{"compound": "β-Si3N4(0001) with 6.0 NH2 and 6.0 NH per nm²", "system": "C atom (in a molecule with no bond to the surface; bonded to 3 H and N; one of 6 alike) of intact adsorbed ZrCp(NMe2)3, coverage 0.67 per nm²", "method": "HSE06 ΔSCF on r²SCAN+rVV10 geometries", "remark": "not checked against measurements", "C 1s core-level shift relative to C bonded to 3 H and N in gas-phase ZrCp(NMe2)3 [eV]": -0.98}
{"compound": "clean (110)-oriented In₀.₅Ga₀.₅As surface", "system": "C atom (bonded to H and 2 C) of intact adsorbed hexafluoroacetylacetone (enol), adsorbed at an areal density of 0.69/nm²", "method": "r²SCAN ΔSCF on r²SCAN+rVV10 geometries", "remark": "not checked against measurements; the alloy is an ordered stand-in", "C 1s core-electron binding energy shift (ΔCEBE) relative to C bonded to H and 2 C in the free Hhfac molecule [eV]": -2.63, "initial-state part of the C 1s shift (relative to C bonded to H and 2 C in gaseous Hhfac) [eV]": -0.63, "final-state (screening) part of the C 1s shift (relative to C bonded to H and 2 C in gaseous Hhfac) [eV]": -2.00}
{"compound": "hydroxylated α-Al2O3(1-102), with 4.1 terminal OH and 4.1 bridging OH per nm²", "system": "C atom (bonded to 3 H and C) of intact adsorbed acetic acid, coverage 0.82 per nm²", "method": "r²SCAN ΔSCF on r²SCAN+rVV10 geometries", "remark": "not checked against measurements; a bond of the surface opens", "C 1s CLS vs. the C site with 3 H and one C as bonded neighbors in gas-phase AcOH [eV]": -1.54, "initial-state C 1s binding energy shift with respect to C bound to 3 H and another C in gaseous AcOH [eV]": -0.29, "relaxation contribution to the C 1s chemical shift, referenced to carbon bonded to 3 H and one C in the free AcOH molecule [eV]": -1.25}
{"compound": "monoclinic HfO₂(1̄11) hydroxylated to 2.3 bridged and 2.3 terminal OH groups/nm²", "system": "C atom (bonded to 2 F, and to O and Hf of the surface) of intact adsorbed CF2, adsorbed at an areal density of 0.76/nm²", "method": "r²SCAN ΔSCF on r²SCAN+rVV10 geometries", "remark": "not checked against measurements; at best metastable, as a reacted form is lower; a bond of the surface opens", "C 1s binding energy shift relative to C bonded to 2 F in gas-phase CF₂ [eV]": -4.43, "C 1s XPS shift due to initial-state effects, relative to C with 2 bonded F neighbors in CF₂ vapor [eV]": -1.13, "final-state term of ΔBE(C 1s) vs. gas-phase CF₂ (reference C bonded to 2 F) [eV]": -3.30}
{"compound": "clean (0001) surface of ruthenium", "system": "C atom (bonded to 2 H and 2 C, and to Ru of the surface) of intact adsorbed CpH, adsorbed at an areal density of 0.99/nm²", "method": "PBEsol ΔSCF on r²SCAN+rVV10 geometries", "remark": "not checked against measurements", "core-level C 1s binding-energy shift (relative to C bonded to 2 H and 2 C in gaseous CpH, after adding the adsorbate-free surface's work function) [eV]": -1.04}
{"compound": "amorphous SiO₂ with a surface Si-CH₃ density of 4.1 nm⁻²", "system": "C atom (in a molecule with no bond to the surface; bonded to 3 H and C; 3.5 Å above the adsorbate-free surface's top heavy atom; one of 2 alike) of intact adsorbed (3-aminopropyl)triethoxysilane, adsorbed at an areal density of 0.69/nm²", "method": "r²SCAN ΔSCF on r²SCAN+rVV10 geometries", "remark": "not checked against measurements; one small patch, and a learned potential made the glass", "core-level C 1s binding-energy shift (relative to C bonded to 3 H and C in gaseous APTES) [eV]": -0.20, "initial-state part of the C 1s shift (relative to C bonded to 3 H and C in gaseous APTES) [eV]": 0.28}
{"compound": "amorphous HfO2 between Ti3AlC(001) electrodes", "system": "C atom (bonded to 6 Ti at 2.08 to 2.13 Å; 3.0 Å from the defect's centre; 2.0 Å into the electrode from the electrode's outer plane) at interstitial O (4.0 Å into the electrode from the electrode's outer plane) in a stack", "method": "LAK ΔSCF on r²SCAN geometries", "remark": "atoms' shifts narrowly missed their lab check; one small model of the interface; the stack's own moments are left out", "change in the same atom's C 1s binding energy on introducing the defect [eV]": 0.02}
{"compound": "clean (111) surface of platinum", "system": "C atom (in CO; bonded to O, and to 3 Pt of the surface) of the adsorbed product of the step Ni(CO)4 → Ni(CO)3* + CO*, adsorbed at an areal density of 0.94/nm²", "method": "r²SCAN ΔSCF on r²SCAN+rVV10 geometries", "remark": "not checked against measurements; the program warned about the relaxation's electronic state; the product may have lower forms", "C 1s BE shift (adsorbate-free surface WF added, ref. C bound to O and Ni in Ni(CO)₄ gas) [eV]": -2.47, "initial-state part of the C 1s shift (relative to C bonded to O and Ni in gaseous Ni(CO)4, after adding the adsorbate-free surface's work function) [eV]": 0.83, "final-state (screening) part of the C 1s shift (relative to C bonded to O and Ni in gaseous Ni(CO)4, after adding the adsorbate-free surface's work function) [eV]": -3.30}
{"compound": "Si(100)-(2×1), with one H on each dimer atom", "system": "C atom (in C11H21O2; bonded to 4 C; one of 2 alike) of reacted 2,2,6,6-tetramethyl-3,5-heptanedione (enol) (turned into C11H21O2 (with H from the slab, on Si)), coverage 0.42 per nm²", "method": "HSE06 ΔSCF on r²SCAN+rVV10 geometries", "remark": "not checked against measurements; other products may be lower", "core-level C 1s binding-energy shift (relative to C bonded to 4 C in gaseous Hthd, a mean over 2 such atoms) [eV]": -1.36}
{"compound": "Ir(111), with a quarter layer of O in fcc hollows (2×2)", "system": "C atom (in C5H4N; bonded to H and 2 C; one of 3 alike) of reacted pyridine (split into C5H4N (on Ir and O) and H (on Ir)), coverage 0.98 per nm²", "method": "RPBE ΔSCF on r²SCAN+rVV10 geometries", "remark": "not checked against measurements; other products may be lower", "core-level C 1s binding-energy shift (relative to C bonded to H and 2 C in gaseous pyridine, a mean over 3 such atoms, after adding the adsorbate-free surface's work function) [eV]": -1.32}
{"compound": "bare Cu(111)", "system": "C atom (bonded to 3 H and C; 6.6 Å above the adsorbate-free surface's top heavy atom) of intact adsorbed Si(OEt)4, coverage 0.67 per nm²", "method": "r²SCAN ΔSCF on r²SCAN+rVV10 geometries", "remark": "not checked against measurements; a charge-transfer final state, so the main line may lie higher", "core-level C 1s binding-energy shift (relative to C bonded to 3 H and C in gaseous Si(OEt)4, after adding the adsorbate-free surface's work function) [eV]": 0.97, "final-state (screening) part of the C 1s shift (relative to C bonded to 3 H and C in gaseous Si(OEt)4, after adding the adsorbate-free surface's work function) [eV]": -0.78}
{"compound": "uncovered, distorted (100) face of TaN in its cubic phase", "system": "C atom (bonded to H and 2 C, and to Ta of the surface; C-C 1.37 to 1.49 Å, C-surface Ta 2.78 Å; one of 2 alike) of intact adsorbed pyridine, adsorbed at an areal density of 0.65/nm²", "method": "RPBE ΔSCF on r²SCAN+rVV10 geometries", "remark": "not checked against measurements; the thin slab distorts; the surface is metastable, as it has a lower form; the slab is probably too thin, so it may be 0.4 eV off", "core-level C 1s binding-energy shift (relative to C bonded to H and 2 C in gaseous pyridine, the lower in binding energy of 2 such, after adding the adsorbate-free surface's work function) [eV]": -2.91}
{"compound": "clean anatase TiO₂(101) surface", "system": "C atom (in CH3Al; bonded to 3 H and Al) of the adsorbed product of the step AlMe2* → AlMe* + Me* (earlier: AlMe3 monomer dissociates at its bond to Me), adsorbed at an areal density of 0.86/nm²", "method": "PBEsol ΔSCF on r²SCAN+rVV10 geometries", "remark": "not checked against measurements; the product may have lower forms", "C 1s binding energy shift relative to C bonded to 3 H and Al in gas-phase trimethylaluminum [eV]": -0.55}
{"compound": "clean (110) surface of molybdenum", "system": "C atom (in C8H20N2Si; bonded to H, N and C, and to 3 Mo of the surface) of reacted SiH2(NEt2)2 (split into C8H21N2Si (on Mo) and H (on Mo)), adsorbed at an areal density of 0.65/nm²", "method": "r²SCAN ΔSCF on r²SCAN+rVV10 geometries", "remark": "not checked against measurements; other products may be lower", "core-level C 1s binding-energy shift (relative to C bonded to 2 H, N and C in gaseous SiH2(NEt2)2, after adding the adsorbate-free surface's work function) [eV]": -1.31, "initial-state part of the C 1s shift (relative to C bonded to 2 H, N and C in gaseous SiH2(NEt2)2, after adding the adsorbate-free surface's work function) [eV]": 2.15, "final-state (screening) part of the C 1s shift (relative to C bonded to 2 H, N and C in gaseous SiH2(NEt2)2, after adding the adsorbate-free surface's work function) [eV]": -3.46}
{"compound": "amorphous Ta₂O₅ with a surface OH density of 4.7 nm⁻²", "system": "C atom (in C3H9Si; bonded to 3 H and Si; one of 3 alike) of reacted SiMe3Cl (split into C3H9Si (on O) and Cl (with no bond to the surface)), adsorbed at an areal density of 0.79/nm²", "method": "HSE06 ΔSCF on r²SCAN+rVV10 geometries", "remark": "not checked against measurements; one small patch, and a learned potential made the glass; the surface is metastable, as it has a lower form; other products may be lower", "C 1s core-level shift with respect to C bound to 3 H and Si in gaseous trimethylchlorosilane [eV]": -1.93}
{"compound": "surface-hydroxylated bixbyite-structured In₂O₃(111) bearing 3.4 bridge-bonded OH per nm²", "system": "C atom (in C2H3O2; bonded to 2 O and C) of the adsorbed product of the step OH* + AcOH → OAc* + H2O, adsorbed at an areal density of 0.56/nm²", "method": "r²SCAN ΔSCF on r²SCAN+rVV10 geometries", "remark": "not checked against measurements; the product may have lower forms; less sure, as electrons probably drifted into a level that the hole pulls down", "C 1s CLS vs. the C site with 2 O and one C as bonded neighbors in gas-phase AcOH [eV]": -2.26, "relaxation contribution to the C 1s chemical shift, referenced to carbon bonded to 2 O and one C in the free AcOH molecule [eV]": -1.86}
{"compound": "gaseous trimethylarsine (AsMe3)", "system": "C atom (bonded to 3 H and As; one of 3 alike), isolated gas-phase molecule", "method": "all-electron r²SCAN ΔSCF on r²SCAN+rVV10 geometries", "remark": "its lab check passed, but lacked some of these elements", "C 1s binding energy shift relative to C bonded to 4 H in gas-phase CH₄ [eV]": -0.77}
{"compound": "hydroxylated rutile SnO₂(110) with 4.7 terminal and 4.7 bridging OH per nm²", "system": "C atom (in CHO2; bonded to H and 2 O) of the adsorbed product of the step OH* + HCOOH → O2CH* + H2O, adsorbed at an areal density of 0.78/nm²", "method": "HSE06 ΔSCF on r²SCAN+rVV10 geometries", "remark": "not checked against measurements; the product may have lower forms; less sure, as electrons probably drifted into a level that the hole pulls down", "C 1s XPS chemical shift with respect to C bound to H and 2 O in gas-phase HCOOH [eV]": -1.66}
{"compound": "clean (110)-oriented RuAl surface", "system": "C atom (bonded to 3 H and Si; one of 3 alike) of intact adsorbed SiMe3(NMe2), adsorbed at an areal density of 1.00/nm²", "method": "PBEsol ΔSCF on r²SCAN+rVV10 geometries", "remark": "not checked against measurements; the hole is probably overscreened in this small cell; a charge-transfer final state, so the main line may lie higher", "core-level C 1s binding-energy shift (relative to C bonded to 3 H and Si in gaseous SiMe3(NMe2), after adding the adsorbate-free surface's work function) [eV]": 0.16}
{"compound": "unpassivated germanium (100) in the p(2×2) tilted-dimer structure", "system": "C atom (in C3H8N; bonded to 3 H and N) of the adsorbed product of the step Hf(NEtMe)4 → Hf(NEtMe)3* + NEtMe*, adsorbed at an areal density of 0.78/nm²", "method": "HSE06 ΔSCF on r²SCAN+rVV10 geometries", "remark": "not checked against measurements; the product may have lower forms", "C 1s binding-energy shift relative to gas-phase Hf(NEtMe)4 (C bonded to 3 H and N), averaged over 4 atoms of this kind [eV]": -0.69}
{"compound": "clean (0001) surface of cobalt", "system": "C atom (in C5MoO5; bonded to O and Mo; one of 3 alike) of the adsorbed product of the step Mo(CO)6 → Mo(CO)5* + CO*, adsorbed at an areal density of 1.19/nm²", "method": "r²SCAN ΔSCF on r²SCAN+rVV10 geometries", "remark": "not checked against measurements; the product may have lower forms", "C 1s core-level shift (work function of the adsorbate-free surface added) with respect to C bound to O and Mo in gaseous molybdenum hexacarbonyl [eV]": -2.56, "initial-state part of the C 1s shift (relative to C bonded to O and Mo in gaseous hexacarbonylmolybdenum, after adding the adsorbate-free surface's work function) [eV]": -0.05, "final-state (screening) part of the C 1s shift (relative to C bonded to O and Mo in gaseous hexacarbonylmolybdenum, after adding the adsorbate-free surface's work function) [eV]": -2.51}
{"compound": "AlN(0001) surface with 3/4 of the topmost Al atoms terminated by NH₂ and the remaining 1/4 by NH₃", "system": "C atom (bonded to 3 H and C; one of 3 alike) of intact adsorbed AlEt3, adsorbed at an areal density of 1.00/nm²", "method": "PBEsol ΔSCF on r²SCAN+rVV10 geometries", "remark": "not checked against measurements; the slab has an unscreened polarization field", "C 1s BE shift from gas-phase Et3Al (reference atom: C bonded to 3 H and C) [eV]": -2.13}
{"compound": "bare W(110)", "system": "C atom (bonded to 2 C and F, and to W of the surface; one of 2 alike) of intact adsorbed hexafluorobutadiene, coverage 0.88 per nm²", "method": "PBEsol ΔSCF on r²SCAN+rVV10 geometries", "remark": "not checked against measurements; at best metastable, as a reacted form is lower", "core-level C 1s binding-energy shift (relative to C bonded to 2 C and F in gaseous C4F6, after adding the adsorbate-free surface's work function) [eV]": -3.17}
{"compound": "hydroxyl-terminated wurtzite ZnO(0001) with bridging OH at a surface density of 5.6 nm⁻²", "system": "C atom (in C3H10NOSn; bonded to 3 H and N; one of 2 alike) of the adsorbed product of the step O-SnMe(NMe2)2* + H2O → O-SnMe(NMe2)(OH)* + HNMe2 (earlier: SnMe(NMe2)3 binds at O-H and loses NMe2 as HNMe2), adsorbed at an areal density of 0.92/nm²", "method": "HSE06 ΔSCF on r²SCAN+rVV10 geometries", "remark": "not checked against measurements; the slab has an unscreened polarization field; the product may have lower forms", "core-level C 1s binding-energy shift (relative to C bonded to 3 H and N in gaseous SnMe(NMe2)3) [eV]": -1.91}